Simulation summary

Ge1 Te2 Y3 (No. 164), neutral antisite tellurium on the germanium sublattice, 24-atom supercell, referenced to the pure elements by HSE (remark: doubtful: it includes the strain energy of another functional's geometry) -> formation energy E_f -0.8 eV
Au2 Ni1 Zn1 (No. 123), neutral antisite gold on the zinc sublattice, 32-atom supercell, referenced to the pure elements by N12 (remark: doubtful: it includes the strain energy of another functional's geometry) -> formation energy E_f 1.0 eV
Bi1 In2 Sb1 Te6 (No. 8), neutral antisite tellurium on the indium sublattice (site 2 of 2), 30-atom supercell, referenced to the pure elements by HSE06+D3(BJ) (remark: doubtful: it includes the strain energy of another functional's geometry) -> formation energy E_f 1.6 eV
As2 Ga3 In3 Sb4 (No. 8), neutral antisite indium on the antimony sublattice (next to 4 In), 36-atom supercell, referenced to the pure elements by SevenNet-0 (machine-learned potential) -> formation energy E_f 0.8 eV
Cd3ZnS3Te (P3m1), neutral Zn-on-Te antisite, 32-atom cell, from the pure elements by PET-OMAD-S (machine-learned potential) -> formation energy E_f 1.8 eV
Co1 Zn4 Zr1 (No. 51), neutral zinc monovacancy (next to 2 Co), 24-atom supercell, referenced to the pure elements by GGA-PBEsol -> formation energy E_f 1.3 eV
Be3CdZn3S7 (R3m), neutral Zn vacancy (site 2 of 3), 42-atom cell, from the pure elements by GGA-PBEsol -> formation energy E_f 3.8 eV
Cs2 F6 Pb1 (No. 164), neutral native lead interstitial, 27-atom supercell, referenced to the pure elements by LDA (remark: doubtful: it includes the strain energy of another functional's geometry) -> formation energy E_f -1.2 eV
Ta5 W3 (No. 123), neutral tantalum monovacancy (site 1 of 3), Ta-rich case, periodic cell with 32 atoms by GGA-PBEsol -> formation energy E_f 5.2 eV
Ba3 Nb2 O9 Sc1 (No. 164), neutral antisite scandium on the niobium sublattice, 45-atom supercell, referenced to the pure elements by r2SCAN+SOC -> formation energy E_f -2.9 eV
Al1 As3 Ga3 N1 (No. 25), neutral interstitial oxygen atom, 32-atom supercell, referenced to the pure elements by r²SCAN -> formation energy E_f -2.2 eV
C2 N2 Ta1 Ti3 (No. 166), neutral interstitial hydrogen atom, 32-atom supercell, referenced to the pure elements by GGA-PBEsol -> formation energy E_f 1.5 eV
Cl6 Na1 Sb1 Tl1 (No. 149), neutral native thallium interstitial, 27-atom supercell, referenced to the pure elements by r2SCAN-L (remark: doubtful: it includes the strain energy of another functional's geometry) -> formation energy E_f -2.1 eV
S5 Se1 Te1 Zn7 (No. 160), neutral zinc monovacancy (site 6 of 7), 42-atom supercell, referenced to the pure elements by GGA-PBEsol -> formation energy E_f 3.4 eV
Ir3 Ru1 Sc4 (No. 139), neutral ruthenium monovacancy, 32-atom supercell, referenced to the pure elements by HSE (remark: doubtful: it includes the strain energy of another functional's geometry) -> formation energy E_f 1.7 eV
Hf1 Ir2 Zn1 (No. 225), neutral iridium monovacancy, 32-atom supercell, referenced to the pure elements by r²SCAN -> formation energy E_f 1.8 eV